We ran G0W0@ωB97X-D3(BJ)//ωB97X-D3(BJ) on gaseous SbFCl2 (name: dichlorofluoroantimony) and found that its ionization energy of occupied level 1, counted from the highest, degenerate levels grouped is 11.1 eV. We ran HSE06 on r2SCAN+rVV10 geometries on wurtzite GaN with Be on 16.7% of the cation sites and Ti on 16.7% of the cation sites (stress-free, one quasi-random Ga32Be8Ti8N48 cell, uniform polarization reversal through the layered hexagonal structure) and found that its theoretical band gap Eg (at the transition state) is 1.87 eV. When the gas-phase formation of SiHCl3 and CH4 from SiHCl2CH3 and HCl by protonolysis is calculated with transition-state theory with Eckart tunneling on PBE0-D3(BJ)//ωB97X-D3(BJ) (remark: the same calculation in ωB97M-V missed its lab check on rates), the log10(k∞/cm³ molecule⁻¹ s⁻¹) at 100 °C is -37.2, the log10(k∞/cm³ molecule⁻¹ s⁻¹) at 200 °C is -32.1, the log10(k∞/cm³ molecule⁻¹ s⁻¹) at 300 °C is -28.8 and the log10(k∞/cm³ molecule⁻¹ s⁻¹) at 400 °C is -26.5. We ran r²SCAN on W on Hf's site in HfC (Fm-3m) (remark: not checked against measurements) and found that its W impurity formation energy, referenced to bulk W and bulk Hf is 2.06 eV. When an interstitial O2 molecule in amorphous InGaZnO4 of low density (5.24 g/cm³) (mean over sites beside voids) is calculated with HISS (remark: a learned potential made the glass; not checked against measurements; only 4 of 8 sites gave a value; it may sooner change its charge at most sites; a lower hop is often missed; one hop doesn't show how mobile it is; the sites that gave a value needn't be typical), the lowest single-hop diffusion barrier for O2 (q = 0) is 2.08 eV. When the band of the symmetric Ru-Ti stretch of Ti bonded to two Cl and four Ru (mixed with the symmetric Ti-Cl stretch of Cl bonded to Ru and Ti; one mode per cell) at the reacting site before the step TiCl2* → TiCl* + Cl* (earlier: TiCl4 dissociates at its bond to Cl, then the fragment gives Cl to the face) on bare Ru(0001) (1.0 nm² cell) is calculated with PBEsol (remark: such values missed their lab check in r2SCAN+rVV10), the harmonic vibrational frequency is 314 1/cm. When a free-standing (100) film of 6 cation layers cut from antipolar orthorhombic (Pbca) HfO2 (indexed on a 10.0 × 5.2 × 5.0 Å cell, with 1 × (3 O replaced by 2 N) on each face per 26 Å² cell) is calculated with PBEsol on r2SCAN+rVV10 geometries (remark: not checked against measurements; the bare film is only metastable), the reaction energy per 3 O replaced by 2 N in the bare film, consuming NH3 and releasing H2O (negative if favorable) is 4.619 eV. When the gas-phase formation of MoO2(OH)2 and HBr from MoO2(OH)Br and H2O by protonolysis is calculated with ωB97M-V//ωB97X-D3(BJ) (remark: this method missed its lab check on activation energies), the activation enthalpy at 298 K relative to the separated reactants on the singlet surface is 43.2 kJ mol⁻¹. When an O atom (bonded to 1 Ga and 3 Zn; 3.00 Å from the defect) at an O vacancy holding one H (charge -1; as H on metal; the missing O was bonded to 2 Ga and 1 Zn; nearest metals Zn at 1.7 Å, Ga at 1.7 Å, Ga at 2.1 Å, Zn at 3.4 Å and Ga at 3.5 Å) in amorphous Ga-Zn oxide (Ga:Zn = 1:1) is calculated with LAK on r2SCAN geometries (remark: such values missed their lab check; a learned potential made the glass; metals trap two of the electrons), the ¹⁷O QCC (C_Q) is 2.72 MHz. When an O vacancy with added N near the interface of amorphous HfO2 on amorphous SiO2 (2.7 Å into the amorphous HfO2 from interface 1) is calculated with HSE06 (remark: one site in one model; the defect moves or rebonds away from this site; this method missed its lab check), the 14N isotropic hyperfine interaction at the main spin-bearing atom, charge state +2 is 30.0 MHz. When a Zn atom (bonded to 4 O and 1 H; to 5 O without the defect; 1.86 Å from the defect) at an O vacancy holding one H (charge +1; as H on metal; the missing O was bonded to 2 Ga and 1 Zn; nearest metals Ga at 1.7 Å, Zn at 2.1 Å, Ga at 2.8 Å, Zn at 2.9 Å and In at 3.4 Å) in amorphous indium gallium zinc oxide with an atomic ratio of In:Ga:Zn = 2:1:2 is calculated with HSE06 on r2SCAN geometries (remark: such values missed their lab check; a learned potential made the glass; includes a lasting rearrangement of the glass), the ⁶⁷Zn quadrupolar coupling constant C_Q is 12.4 MHz. When the lanthanum-aluminum pair (La_{Hf}–Al_{Zr}) in ordered Hf0.5Zr0.5O2 (Pc, monoclinic) (polar orthorhombic phase, Hf and Zr in alternate (001) planes, charge -1, spin 1/2, about C1 symmetry, nucleus: Hf with 7 O at 2.05 to 2.20 Å, 3.27 Å from the atom with the most spin) is calculated with DD-PBE0 on HSE06 geometries (remark: this charge is never the stable one; the isotropic part lacks core polarization), the isotropic component of the ¹⁷⁷Hf hyperfine tensor is -9.20 MHz and the dipolar ¹⁷⁷Hf hyperfine coupling constant T (A∥ = a_iso + 2T) is -0.34 MHz. We ran PBEsol on zinc-blende-type AlN alloyed with Li and P at cation fractions of 16.7% and 16.7%, respectively (stress-free, one quasi-random Al32Li8P8N48 cell) (remark: not checked against measurements) and found that its energy relative to the wurtzite phase is -44.7 meV per formula unit. We ran PW6B95-D3(BJ)//ωB97X-D3(BJ) on the gas-phase reaction MoCp2 + cyclo[NHSiH2NHSiH2] → MoH(cyclo[NSiH2NHSiH2])Cp2 (second reactant: a molecular model of a silazane ring of two Si; surface modeled: silicon nitride) (remark: not checked against measurements; a structure keeps a stray imaginary mode) and found that its activation enthalpy at 298 K relative to the separated reactants on the singlet surface is 21.6 kJ mol⁻¹. When InP (F-43m) with Ga on 6.25% of the In sites (1.2×10²¹ cm⁻³) (periodic array of neutral dopants, at the undoped r2SCAN+rVV10 lattice, no spin-orbit coupling) is calculated with LAK on r2SCAN geometries (remark: not checked against measurements), the no. of free carriers per dopant (host conduction or valence band) is 0.00. When the reaction PtF6* → PtF5* + F* on Si-terminated PtSi(011) (axes b < a < c) precovered with 3.8 CH3 per nm² (1.58 nm² cell) is calculated with rev-vdW-DF2 (remark: this method missed its lab check on clean surfaces' barriers; any barrier to entering the layer is left out; no saddle, as the path falls straight to the products; further bonds break past the saddle; the top lies below the separated reactants or products), the top of the proposed energy profile, with the gas-phase reactant as the zero of energy is -6.93 eV. We ran rev-vdW-DF2//r2SCAN+rVV10 on the reaction NH2(g) + H* → NH3(g) (abstraction by a radical) at a surface C atom on H-covered diamond(111) (0.88 nm² cell) (remark: r2SCAN+rVV10 missed its lab check on barriers) and found that its activation energy with respect to the adsorbed reactant is 0.02 eV, its apparent activation energy (TS relative to the separated reactants) is -0.21 eV, its Ea,rev (from adsorbed products) is 0.49 eV and its overall reaction barrier, maximum energy rise from any state to a subsequent state, including product desorption is 0.22 eV. We ran HSE06 on r2SCAN geometries on a Ga atom (bonded to 5 O; 2.39 Å from the defect) at an O vacancy holding two H (charge 0; as two H on metals; the missing O was bonded to 3 Ga; nearest metals Ga at 1.8 Å, Ga at 1.9 Å, Ga at 2.0 Å, Ga at 2.8 Å and Ga at 3.2 Å) in amorphous Ga2O3 (remark: such values missed their lab check; a learned potential made the glass) and found that its gallium-71 quadrupolar coupling C_Q is -17.9 MHz. When the gas-phase reaction Sc(SiH3)3 → Sc(SiH3)2 + SiH3 is calculated with a collision-limit estimate on ωB97M-V//PBE0-D3(BJ) (remark: not checked against measurements; unsure, as CCSD(T) disagrees), the log10 k∞ (s⁻¹), upper bound, 200 °C is -4.8, the log10 k∞ (s⁻¹), upper bound, 300 °C is -0.8 and the log10 k∞ (s⁻¹), upper bound, 400 °C is 1.9. We ran HISS on N-decorated O vacancy near the interface of amorphous ZrO2 on amorphous Al2O3 (0.1 Å into the amorphous Al2O3 from interface 1) (remark: one site in one model; includes a wider rearrangement of the stack; a lower structure may be missing; not checked against measurements) and found that its passivation reaction energy referenced to N2 molecules, with the Fermi level at mid-gap of amorphous ZrO2 (negative = exothermic) is 1.82 eV and its ΔE of the reaction defect + NH3 → passivated defect + 3/2 H2 at EF = midgap of amorphous ZrO2 (ΔE < 0 exothermic) is 3.05 eV. We ran RPBE on r2SCAN geometries on dissolved In in TaN (P-6m2) (rich limits set by the pure elements or spontaneous vacancies, ignoring other compounds) (remark: not checked against measurements) and found that its equilibrium Ea for interstitial diffusion from the ground-state site, Ta-rich is 13.23 eV and its equilibrium Ea for interstitial diffusion from the ground-state site, N-rich is 15.12 eV. We ran transition-state theory with Eckart tunneling on CCSD(T)//ωB97X-D3(BJ) on the gas-phase formation of SiI4 and HCl from SiClI3 and HI by protonolysis (remark: the same calculation in ωB97M-V missed its lab check on rates; its basis overbinds saddles with such heavy atoms, so the barrier is probably too low) and found that its log10(k∞/cm³ molecule⁻¹ s⁻¹) at 100 °C is -38.8, its log10(k∞/cm³ molecule⁻¹ s⁻¹) at 200 °C is -33.5, its log10(k∞/cm³ molecule⁻¹ s⁻¹) at 300 °C is -29.9 and its log10(k∞/cm³ molecule⁻¹ s⁻¹) at 400 °C is -27.5. We ran HSE06 on the titanium-germanium pair (Ti_{Zr}–Ge_{Zr}) in baddeleyite (zirconia) (charge +1, spin 1/2, about C1 symmetry, nucleus: Ge with 5 O at 1.86 to 1.97 Å, part of the defect, 2.82 Å from the atom with the most spin) (remark: a lower, rearranged state exists) and found that its ⁷³Ge quadrupolar coupling constant is -25.7 MHz, its asymmetry parameter η is 0.43, its integrated spin magnetization in the atom's Voronoi volume is -0.005 electrons, its s-orbital spin population in the atom's PAW sphere is -0.001 electrons, its p-orbital spin population in the atom's PAW sphere is -0.003 electrons and its d-orbital spin population in the atom's PAW sphere is -0.001 electrons. We ran transition-state theory with Eckart tunneling on ωB97M-V//ωB97X-D3(BJ) (ωB97X-V for some structures) on the vapor-phase ligand metathesis of Co(CH2CHCH2)(CO)3 with AlH(CH3)2 giving CoH(CO)3 and Al(CH2CHCH2)(CH3)2 (remark: not checked against measurements) and found that its common logarithm of the limiting high-pressure reaction probability per collision at 100 °C is -12.3, its common logarithm of the limiting high-pressure reaction probability per collision at 200 °C is -10.8, its common logarithm of the limiting high-pressure reaction probability per collision at 300 °C is -9.8 and its common logarithm of the limiting high-pressure reaction probability per collision at 400 °C is -9.1.